## adsorbate-free Ru(0001), one impact of a neutral 25 eV Ar atom, incidence along the surface normal, impact parameters of 1.49 Å and 1.54 Å with respect to two first-layer Ru atoms, surface temperature 0 K, depth counted downward from the top host atom
r2SCAN molecular dynamics results
remark: one trajectory, not a mean
kinetic energy carried by the projectile 1.2 fs into the trajectory: 25.03 eV
kinetic energy carried by the projectile 7.1 fs into the trajectory: 24.96 eV
kinetic energy carried by the projectile 13 fs into the trajectory: 24.59 eV
kinetic energy carried by the projectile 19 fs into the trajectory: 23.14 eV
kinetic energy carried by the projectile 25.4 fs into the trajectory: 17.57 eV
kinetic energy carried by the projectile 31.9 fs into the trajectory: 7.26 eV

## amorphous La2Si2O7, one N2 molecule, at one cell's lowest site, centred 2.37 Å from the nearest atom of the undisturbed glass, closest contact N to O 2.40 Å
r2SCAN on r2SCAN+rVV10 geometries results
remark: not checked against measurements; a learned potential made the glass
solution energy (relative to the free gas, negative if bound): 0.84 eV

## C at the Σ19 (116)[1-10] symmetric tilt grain boundary in bcc W, most stable interstitial site, one solute atom per 0.62 nm²
r²SCAN results
remark: this method missed its lab check
segregation energy from interstitial solution in bulk tungsten (negative when the solute is bound): -2.85 eV

## wurtzite BeO [P63mc], F on O's site next to a vacancy of O, charge -1, atom: Be with 2 O at 1.80 Å and 4 Be at 2.11 to 2.21 Å, 1.1 Å from the defect
r2SCAN ΔSCF results
remark: such values missed their lab check, which had only other elements
E$_B$(Be 1s) − E$_B$(Be 1s, perfect crystal): -3.27 eV

## wurtzite AlN [No. 186], hafnium substituting for aluminum (HfAl), spin-polarized, total moment 0 μB at charge state +1 and 1 μB at charge state 0
HISS results
remark: the carrier changes its orbital on the way; from an extrapolated curve; such barriers missed their lab check, and real ones can be far lower
classical electron capture barrier at charge +1 from the configuration coordinate diagram: 0.02 eV

## lone rhenium adatom on suspended monolayer 1H-MoTe$_2$ with one oxygen dopant replacing an Te atom of the upper face
r2SCAN+rVV10 results
remark: not checked against measurements; leaving the opening costs more
E$_a$ for penetration of the sheet from above, from the landing site: 1.22 eV
E$_b$(bottom→top) through the sheet, referenced to the landing site: 0.17 eV

## gaseous mmp, name: 1-methoxy-2-methyl-2-propoxyl radical
binary-encounter-Bethe (BEB) theory on G0W0 levels//ωB97X-D3(BJ) results
remark: not checked against measurements
electron energy at the ionization cross section maximum: 80 eV

## 4H-SiC, scandium substituting for silicon complexed with a carbon-on-silicon antisite (ScSi–CSi), 4H polytype, charge -1, on the Si site with 4 C at 1.88 to 1.89 Å, atom: Sc with 4 C at 2.10 to 2.15 Å, part of the defect
r2SCAN ΔSCF results
remark: such values missed their lab check, which had only other elements
Sc 2p binding energy minus that of scandium substituting for silicon in charge state -1: -0.04 eV
initial-state contribution to the Sc 2p core-level shift relative to substitutional Sc on the Si site in charge state -1: 0.00 eV
final-state contribution to the Sc 2p core-level shift relative to Sc on the Si site in charge state -1: -0.04 eV

## surface reaction cyclo[CCHCHCHCH]ad → cyclo[CCCHCHCH]ad + Had on Al/Cu-terminated θ-CuAl$_2$(101)
RPBE//rev-vdW-DF2 results
barrier height from the adsorbed reactant to the transition state: 1.38 eV

## gas-phase dissociative electron attachment e⁻ + MoO2Cl(NMe2) → MoO2Cl⁻ + NMe2
CCSD(T)//ωB97X-D3(BJ) results
remark: not checked against measurements; some of this molecule's thresholds have a large triples correction; a ground state's spin is unsure
thermochemical threshold E$_{th}$(0 K): 1.36 eV

## melt-quenched amorphous InGaZnO$_4$ (quench rate 3 K/ps), In atom (bonded to 6 O; to 5 O without the defect; 2.65 Å from the defect) at interstitial H (charge +1; as a hydroxyl; nearest metals Ga at 2.5 Å, In at 2.7 Å, Ga at 2.9 Å, In at 3.1 Å and Zn at 3.1 Å)
r²SCAN results
remark: not checked against measurements; a learned potential made the glass; without the cell's charged background, about 0.2 eV higher per unit of positive charge; with the core hole its sign may differ
In 1s XPS binding energy shift (initial-state approximation) referenced to the mean of all In sites in the defect-free film: -0.25 eV
initial-state ΔBE(In 1s) vs. the same atom without the defect: 0.26 eV

## Rh atom inserted into amorphous Ta$_3$N$_5$, total charge +1, sample mean over the set of cells
DD-PBE0 on r2SCAN geometries results
remark: not checked against measurements; a learned potential made the glass
barrier to diffuse 10 Å from its lowest-energy site: 2.79 eV

## h-BN, hydrogen in an interstitial position complexed with a boron-on-nitrogen antisite ($\mathrm{H_{i}}$–$\mathrm{B_{N}}$), at the measured lattice, charge 0, spin 1/2, about Cs symmetry, nucleus: B with 3 N at 1.44 to 1.45 Å, 3.96 Å from the atom with the most spin, mean of 2 alike
r2SCAN on HSE06 geometries results
nuclear quadrupole coupling constant of ¹¹B: 3.71 MHz
N↑ − N↓ in the atom's Voronoi cell: 0.008 electrons

## Ni$_2$Si [No. 62], freestanding 0.74 nm (100) film, 18-layer slab, Ni-terminated on both sides, outermost Ni–Ni interlayer spacing 0.63 Å before relaxation, transport along [010] at 300 K
RPBE on rescaled r2SCAN geometries results
remark: not checked against measurements
ballistic-limit G/W: 7.35 G₀/nm
Sharvin conductance per unit cross section G$_{Sh}$/A: 0.755 ×10¹⁵ S/m²
area-normalized ballistic conductance relative to bulk: 1.17
CRTA conductivity divided by the bulk value at identical τ: 1.05

## CH$_3$N(CH)CH$_2$CN(CH)CH$_3$* dissociation to CH$_3$N(C)CH$_2$CN(CH)CH$_3$* + H* at the (0001) surface of cobalt
optB88-vdW//rev-vdW-DF2 results
remark: not checked against measurements
reaction energy E$_{rxn}$, non-interacting separate adsorbates: -0.48 eV

## 4H-SiC (space group P6₃mc) with 0.781% of the C atoms replaced by Bi (3.8×10²⁰ cm⁻³), ordered array of neutral impurities on hexagonal (h) sites, 4 nearest-neighbor Si, pure host's r2SCAN lattice, local symmetry 3m, spin-orbit coupling neglected
LAK on r2SCAN geometries results
remark: not checked against measurements; another form is close in energy, and other methods may prefer it; its carriers are neither clearly free nor bound
calculated mean energy of the minority-spin in-gap impurity band above the valence band maximum: 0.37 eV
calculated lower edge of the minority-spin impurity band in the gap relative to the VBM: 0.15 eV
calculated E$_{top}$ − E$_{VBM}$ of the minority-spin in-gap impurity band: 0.69 eV
fractional occupancy of the in-gap impurity band in the minority-spin channel: 100 %
in-gap IB weight on Bi (minority spin, ↓): 28 %
contribution of the atoms neighboring Bi to the minority-spin in-gap impurity band: 14 %